Task: estimate the r2SCAN+U result for vanadium fluorophosphate (C2/c).
Answer: average frequency weighted by the V partial VDOS 332 cm^-1, average frequency weighted by the P partial VDOS 626 cm^-1, average frequency weighted by the O partial VDOS 518 cm^-1 and average frequency weighted by the F partial VDOS 323 cm^-1

Task: estimate the HSE06 with spin–orbit coupling result for electrons in Ba3Ag2S4 (C2/m).
Answer: peak relaxation-time-normalized power factor at 300 K with S at least 100 μV K⁻¹ in absolute value 5.1 ×10¹⁰ W/(m K² s)

Q: What does r2SCAN+rVV10 give for antifluorite potassium sulfide (remark: without LO-TO splitting)?
A: The maximum zone-center phonon frequency (no LO-TO splitting) is 176 cm^-1.

Q: What does r2SCAN with spin–orbit coupling give for electron transport in Rb$_{3}$BAs$_{2}$ (C2/c)?
A: The thermoelectric power (TEP) at 600 K with doping of 1e+18 per cubic centimetre is -609 μV K⁻¹, the thermoelectric power (TEP) at 600 K with doping of 1e+19 per cubic centimetre is -413 μV K⁻¹, the thermoelectric power (TEP) at 600 K with doping of 1e+20 per cubic centimetre is -229 μV K⁻¹ and the thermoelectric power (TEP) at 600 K with doping of 1e+21 per cubic centimetre is -74 μV K⁻¹.

Q: What does r2SCAN with spin–orbit coupling give for VAg$_{3}$Se$_{2}$S$_{2}$ (Cmm2) (remark: The undoped crystal's own electrons and holes change the coefficient by 10 μV/K or more up to 10¹⁸ per cm³ at 600 K and up to 10¹⁹ at 900 K, and the second set's often at heavier doping and lower temperature too. Those values hang on the gap, and on giving electrons and holes the same relaxation time. r2SCAN usually makes a gap too narrow. HSE06 gives these bands a gap of 1.57 eV)?
A: The intrinsic electrical conductivity in the a direction divided by the relaxation time at 600 K is 0.0095 ×10¹⁸ per Ω m s, the intrinsic electrical conductivity in the a direction divided by the relaxation time at 900 K is 0.21 ×10¹⁸ per Ω m s, the σ$_{b}$/τ (undoped, 600 K) is 0.010 ×10¹⁸ per Ω m s, the σ$_{b}$/τ (undoped, 900 K) is 0.24 ×10¹⁸ per Ω m s, the c-axis electrical conductivity per relaxation time σ/τ of the undoped material at 600 K is 0.0089 ×10¹⁸ per Ω m s and the c-axis electrical conductivity per relaxation time σ/τ of the undoped material at 900 K is 0.20 ×10¹⁸ per Ω m s.

Task: estimate the r2SCAN+rVV10 result for ordered W$_{0.25}$Mo$_{0.75}$TeS (P$\bar{6}$m2) (T = 600 K).
Answer: median phonon group velocity (heat-carrying modes, κ$_{max}$ direction) 2.3 km s⁻¹ and median lifetime of phonons carrying heat along the best-conducting direction 20 ps

Q: What does r2SCAN+U give for V$_{4}$CoCuO$_{12}$ (P1) (T = 300 K)?
A: The Λ$_{median}$ of heat-carrying phonons is 6.4 nm, the median heat-carrier speed is 2.6 km s⁻¹ and the thermal-conductivity-weighted median phonon lifetime is 2.5 ps.

Task: estimate the r2SCAN+U result for double perovskite Ba2MnWO6 (Fm-3m).
Answer: vibrational free energy at 50 K 54 meV per atom, vibrational free energy at 100 K 52 meV per atom, vibrational free energy at 200 K 39 meV per atom, vibrational free energy at 298 K 17 meV per atom, vibrational free energy at 600 K -88 meV per atom and vibrational free energy at 1000 K -283 meV per atom

Task: estimate the r2SCAN with spin–orbit coupling result for electron transport in Bi$_{2}$MgBa$_{2}$ (Cmc2$_{1}$) (remark: The undoped crystal's own electrons and holes change the coefficient by 10 μV/K or more up to 10¹⁸ per cm³ at 600 K and up to 10¹⁹ at 900 K, and the second set's often at heavier doping and lower temperature too. Those values hang on the gap, and on giving electrons and holes the same relaxation time. r2SCAN usually makes a gap too narrow. HSE06 gives these bands a gap of 0.47 eV).
Answer: peak thermoelectric power factor per relaxation time at 300 K 4.5 ×10¹⁰ W/(m K² s), peak thermoelectric power factor per relaxation time at 600 K 11 ×10¹⁰ W/(m K² s) and peak thermoelectric power factor per relaxation time at 900 K 18 ×10¹⁰ W/(m K² s)

Q: What does PBEsol with spin–orbit coupling give for CuYSb$_{2}$ (P4/nmm)?
A: The plasma frequency along the a axis is 5.7 eV and the c-axis plasma frequency is 2.8 eV.

Task: estimate the r2SCAN with spin–orbit coupling result for electron transport in tellurium trioxide (C2/m).
Answer: peak thermoelectric power factor per relaxation time at 300 K 2.9 ×10¹⁰ W/(m K² s), peak thermoelectric power factor per relaxation time at 600 K 7.8 ×10¹⁰ W/(m K² s) and peak thermoelectric power factor per relaxation time at 900 K 14 ×10¹⁰ W/(m K² s)

Q: What does r2SCAN with spin–orbit coupling give for electron transport in Rb$_{3}$ErP$_{2}$O$_{8}$ (P$\bar{3}$m1)?
A: The thermoelectric power (TEP) at 600 K with doping of 1e+18 per cubic centimetre is -483 μV K⁻¹, the thermoelectric power (TEP) at 600 K with doping of 1e+19 per cubic centimetre is -288 μV K⁻¹ and the thermoelectric power (TEP) at 600 K with doping of 1e+20 per cubic centimetre is -117 μV K⁻¹.

Q: What does PBEsol with spin–orbit coupling give for ordered W$_{0.75}$Mo$_{0.25}$ (I4/mmm)?
A: The resistivity at 300 K with current parallel to a is 5.9 μΩ cm and the resistivity parallel to c at 300 K is 6.7 μΩ cm.

Q: What does HSE06 with spin–orbit coupling give for electron transport in C$_{10}$H$_{8}$CdN$_{2}$O$_{4}$S (P$\bar{4}$2$_{1}$m) (remark: The electrons are so heavy that they may hop rather than move in bands, which the calculation assumes)?
A: The thermoelectric power (TEP) at 300 K with doping of 1e+18 per cubic centimetre is -722 μV K⁻¹, the thermoelectric power (TEP) at 300 K with doping of 1e+19 per cubic centimetre is -524 μV K⁻¹, the thermoelectric power (TEP) at 300 K with doping of 1e+20 per cubic centimetre is -326 μV K⁻¹ and the thermoelectric power (TEP) at 300 K with doping of 1e+21 per cubic centimetre is -126 μV K⁻¹.

Q: What does r2SCAN+U give for CrBa$_{2}$O$_{4}$ (Pnma) (remark: has imaginary modes; without LO-TO splitting)?
A: The maximum zone-center phonon frequency (no LO-TO splitting) is 777 cm^-1.

Task: estimate the r2SCAN result for SrBi3 (Pm-3m).
Answer: intraband plasma frequency Ω$_{p}$ 6.6 eV, RMS Fermi speed 1.10 ×10⁶ m/s, ω$_{log}$ 4.2 meV, ħω̄_2 5.3 meV, λ⟨ω²⟩ 39 meV² and phonon energy at which the cumulative electron-phonon coupling λ(ω) reaches half its total 3.9 meV